r²SCAN+rVV10 run on amorphous SiO_x (x = 1.5) in a supercell of composition Si44O66, one H2O molecule, lowest-energy site in one cell, centered 2.78 Å from the nearest atom of the pristine glass, shortest contact H–O 2.02 Å (remark: not checked against measurements; the glass is a bond-switching model) finished: incorporation energy E_inc (free-gas reference, negative means bound) = -0.65 eV, ZPE term in the dissolution energy = 0.09 eV
r²SCAN+rVV10 run on OSG (SiCOH) with one methyl group per three Si atoms (modeled as Si30C10O55H30), one Xe atom, lowest-energy site in one cell, centered 3.25 Å from the nearest atom of the pristine glass, shortest contact Xe–H 3.30 Å (remark: not checked against measurements; the glass is a bond-switching model) finished: incorporation energy E_inc (free-gas reference, negative means bound) = -0.35 eV, ZPE term in the dissolution energy = 0.01 eV
optB86b-vdW on r²SCAN geometries run on NiSi [Pnma], substitutional sodium on the nickel site (Na_Ni), rich conditions defined by equilibrium with the elemental solids or by vacancy formation energies falling to zero, other intermetallic or compound phases disregarded (remark: not checked against measurements) finished: solution energy of Na under Ni-rich conditions, relative to bulk Na = 4.09 eV, solution energy of Na under Si-rich conditions, relative to bulk Na = 3.11 eV
r²SCAN+rVV10 run on amorphous silicon oxycarbide with 9% C and no H (modelled as Si42C10O64), one Xe atom, at one cell's lowest site, centred 3.43 Å from the nearest atom of the undisturbed glass, closest contact Xe to O 3.47 Å (remark: not checked against measurements; the glass is a bond-switching model) finished: incorporation energy E_inc (free-gas reference, negative means bound) = -0.39 eV, ZPE term in the dissolution energy = 0.01 eV